First-principles data

PBEsol on HSE06 geometries predicts that a lithium atom occupying a gallium lattice site next to an aluminum atom occupying a gallium lattice site in GaN (charge 0, spin 1, about C1 symmetry, nucleus: Ga with 4 N at 1.92 to 1.94 Å, 1.94 Å from the atom with the most spin) (remark: the isotropic part lacks core polarization) has an isotropic ⁶⁹Ga hyperfine coupling a of -36.6 MHz and an axial ⁶⁹Ga hyperfine coupling b (A∥ = a + 2b) of 1.00 MHz.